Crystal; System; Functional; Remark; Result
organosilicate glass (SiCOH) with one methyl group to three Si (modelled as Si30C10O55H30); reaction Si-CH3 + H2 → Si-H + CH4 of one molecule with one Si-CH3 bond, at the bond with the lowest transition state found; r2SCAN on r2SCAN+rVV10 geometries; "barely checked against measurements; the glass is a bond-switching model; probably about 0.2 eV too low, to judge by coupled cluster on molecules"; barrier to reaction from the molecule's energetically most favourable state beside the bond 2.52 eV
α-cristobalite SiO2(101) with single silanols (one OH per surface Si) at 4.9 per nm²; "reaction O-MoOCl3* + H2O → O-MoOCl2(OH)* + HCl (co-reactant's ligand exchange; following O-H* + MoOCl4 → O-MoOCl3* + HCl; the grafted Mo is bonded to one O of the surface), 1.63 nm² slab cell"; RPBE//r2SCAN+rVV10; r2SCAN+rVV10 missed its lab check on barriers; "E_a from the adsorbed state 0.63 eV; transition-state energy relative to the separated reactants 0.14 eV; E_a,rev (from adsorbed products) 0.11 eV; energetic span of the reaction path, desorption included (largest rise from any state to a later one) 0.63 eV"
amorphous MoO3 with 4.1 × 10¹⁴ OH/cm² (model of Mo native oxide); reaction O-H* + MoF6 → O-MoF5* + HF, lateral cell area: 1.46 nm²; r2SCAN+rVV10; "this method missed its lab check on barriers; a higher saddle may lie on the way; an unconfirmed saddle; one patch of a glass that a learned potential made"; "activation barrier relative to the adsorbed state 1.14 eV; transition-state energy relative to the separated reactants 0.65 eV"
H-covered Si(001)-2×1, with one P atom just under the site; "reaction SiH4(g) + H* → SiH3* + H2(g) (exchange with a surface group; the molecule's Si atom gives one of its own H atoms to the leaving group, and takes the surface's) at a surface Si atom, 2.36 nm² slab cell"; HSE06-D3(BJ)//r2SCAN+rVV10; "not checked against measurements; its electronic state is in doubt"; "E_a from the adsorbed state 2.50 eV; transition-state energy relative to the separated reactants 2.20 eV; E_a,rev (from adsorbed products) 2.50 eV; energetic span of the reaction path, desorption included (largest rise from any state to a later one) 2.50 eV"
bare Mo(110) surface; "reaction MoCl5 → MoCl5* (between the inhibitors) at a full inhibitor layer of butylamine (bound by BuNH2 → C4H10N* + ½ H2; 5.9 per nm²), lateral cell area: 1.54 nm²"; optB88-vdW//r2SCAN+rVV10; "not checked against measurements; the adsorbed precursor is ionized, so this holds only at about one per cell; the inhibitors move aside, over an unknown barrier; the top may be a constrained point on the way into the layer"; activation barrier relative to the adsorbed state 2.45 eV
Si(111) with a monolayer of H (one on each outermost Si atom); etch step (*Si)SiHCl2 → *SiH + SiCl2(g) (SiCl2 leaving), periodic slab with a lateral area of 1.15 nm²; RPBE//r2SCAN+rVV10; r2SCAN+rVV10 missed its lab check on barriers; "ΔE‡ 1.81 eV; E_a,rev (from adsorbed products) 0.46 eV; overall reaction barrier, taken as the greatest climb from any state to a later one on the energy profile including desorption 1.81 eV"
bare monoclinic ZrO2(-111); reaction Hf(NMe2)4 → Hf(NMe2)3* + NMe2* (dissociative adsorption), 1.33 nm² cell; rev-vdW-DF2//r2SCAN+rVV10; "r2SCAN+rVV10 missed its lab check on barriers; a higher saddle may lie on the way"; "E_a from the adsorbed state 0.82 eV; transition-state energy relative to the separated reactants -2.26 eV; reverse activation barrier E_a(rev) 0.39 eV"
amorphous HfO2 with 6.7 OH per nm²; reaction O-H* + MoO2Cl2 → O-MoOCl2(OH)*, 1.19 nm² cell; HSE06-D3(BJ)//r2SCAN+rVV10; "r2SCAN+rVV10 missed its lab check on barriers; a higher saddle may lie on the way; one patch of a glass that a learned potential made"; "activation barrier relative to the adsorbed state 0.27 eV; transition-state energy relative to the separated reactants -1.61 eV"
Ge(111) with a monolayer of H (one on each outermost Ge atom); etch step (*Ge)3GeH + CF2(g) → (*Ge)2GeH-CF2-*Ge (CF2 inserting into the Ge-Ge back bond), periodic slab with a lateral area of 1.25 nm²; HSE06-D3(BJ)//r2SCAN+rVV10; r2SCAN+rVV10 missed its lab check on barriers; "E_a (from the adsorbed state) 0.90 eV; transition-state energy relative to the separated reactants 0.77 eV; backward barrier 1.63 eV; largest energy rise from any state to a later one on the reaction profile (overall barrier) 0.90 eV"
clean α-Al2O3(0001) surface; reaction H2 → H* + H* (dissociative adsorption), 1.37 nm² slab cell; rev-vdW-DF2//r2SCAN+rVV10; r2SCAN+rVV10 missed its lab check on barriers; "E_a from the adsorbed state 0.71 eV; transition-state energy relative to the separated reactants 0.53 eV; reverse activation barrier E_a(rev) 0.96 eV"
bare W(110) surface; "reaction Mo(PhEt)2 → C16H19Mo* + H* (by C-H scission; Mo(PhEt)2 = bis(ethylbenzene)molybdenum) at a full inhibitor layer of 3-hexyne (bound by hexyne → C6H9* + ½ H2; 3.4 per nm²), less one molecule per cell,, lateral cell area: 1.48 nm²"; r2SCAN+rVV10; not checked against measurements; activation barrier relative to the adsorbed state 0.86 eV
α-AlF3(01-12) at the hexacoordinated surface site; ligand transfer F* + Al(CH3)3 → CH3* + AlF(CH3)2, which hands CH3 to a top Al atom (originally bonded to 6 F), lateral cell area of 1.92 nm²; ωB97M-V//r2SCAN+rVV10; "r2SCAN+rVV10 missed its lab check on barriers; a higher saddle may lie on the way; a lower path may exist; much of the barrier may be the way back from a partly reacted state; the saddle may be that of another motion"; "E_a from the adsorbed state 1.65 eV; transition-state energy relative to the separated reactants -0.21 eV; reverse activation barrier relative to the adsorbed products 1.80 eV; effective barrier including desorption, defined as the largest rise from any state to a later state 1.95 eV"